## H-terminated Si(100)-(2×1), one H per dimer atom, after substituting Cl for 1.7 H per nm², removal of one surface atom as SiCl(g), 1.18 nm² cell
r²SCAN+rVV10 results
remark: not checked against measurements; an upper bound
energy of removal at the most favourable site found, using surface ligands where any are needed: 6.25 eV

## charge-compensated Mo-doped polar orthorhombic ZrO$_{2}$ (Pca2_1) with Mo on 12.5% and vacancies on 6.25% of the cation sites, stress-free, one quasi-random Zr26Mo4O64 cell, uniform polarization reversal through the tetragonal structure
HSE06 on r²SCAN+rVV10 geometries results
remark: not checked against measurements; the tetragonal structure is distorted
switching barrier E$_{b}$: 96.2 meV per formula unit